{"formula": "strontium indium gallium oxide SrInGaO4", "sg": "Imma", "xc": "HSE06", "density [g/cm³]": 5.814, "mean distance to the nearest neighbour [Å]": 2.095, "lattice constant a [Å]": 6.309, "lattice constant b [Å]": 6.620, "lattice constant c [Å]": 9.194, "mean distance from In to its 6 nearest neighbours [Å]": 2.194}
{"formula": "La2YScO6", "sg": "P21/c", "case": "(010) surface, 11.8 Å film", "xc": "r²SCAN", "ionization energy [eV]": 5.58}
{"formula": "HfSSe", "sg": "C2/m", "case": "2D sheet, 3 layers", "xc": "r2SCAN+D3(BJ)", "mean distance to the nearest neighbour [Å]": 2.581, "height between the outermost atoms [Å]": 15.37, "mean spacing of the layers [Å]": 6.085}
{"formula": "Ti-Co-Ga compound Ti6CoGa2", "sg": "P-62m", "case": "neutral vacant Ti site (VTi) (14-fold site), 27-atom cell", "xc": "r²SCAN", "density of states within about 0.4 eV of the Fermi level [states/eV per atom]": 1.076}
{"formula": "niobium tungsten nickel germanide NbWNi2Ge2", "sg": "Pmn21", "xc": "HSE06", "volume [Å³/atom]": 13.7}
{"formula": "Ni-Al-In compound Ni10AlIn5", "sg": "Immm", "xc": "MACE-MPA-0 (machine-learned potential)", "transverse speed of sound in a polycrystal [km/s]": 2.253, "elastic Debye temperature [K]": 312.9}
{"formula": "BaSrZn2", "sg": "P4/mmm", "case": "neutral Sr-on-Ba antisite, 32-atom cell", "xc": "r²SCAN", "mean outward shift of the defect site's first shell of neighbours [Å]": -0.038, "largest shift of a host atom [Å]": 0.057}
{"formula": "tin germanide SnGe3", "sg": "R-3m", "case": "Si dopant on a Sn site (SiSn), 1 in 8", "xc": "LDA", "substitution energy [eV]": 0.01}
{"formula": "Ag-In compound AgIn4", "sg": "I4/m", "case": "(110) surface, 9.8 Å film", "xc": "r²SCAN", "remark": "doubtful: the cells may differ in a second way, such as a distortion that only some of them made, so their differences needn't come from the stated change", "surface energy [J/m2]": 0.32}
{"formula": "V-Ru compound V8Ru", "sg": "I4/mmm", "case": "Nb dopant on a vanadium site (Nb_V) (next to 2 Ru and 6 V), 1 in 24", "xc": "r²SCAN", "density of states within about 0.4 eV of the Fermi level [states/eV per atom]": 1.165}
{"formula": "hafnium zirconium selenide Hf2Zr3Se10", "sg": "C2/m", "case": "2D sheet, 1 layer", "xc": "HSE06+D3", "cleavage energy [J/m2]": 0.25}
{"formula": "Pd3Ni3GeSi2", "sg": "P-62m", "xc": "r²SCAN", "volume [Å³/atom]": 12.8}